First-principles data

* diamond cubic elemental silicon, O_i-F_i associate, charge +1, C1 but nearly Cs symmetry: r²SCAN mean distance from O to 2 Si neighbours (for the defect's O, 64-site cell, one k-point) 1.640 Å, bond length F-Si (the shortest at the defect, 64-site cell, one k-point) 1.720 Å, net spin moment 0 μB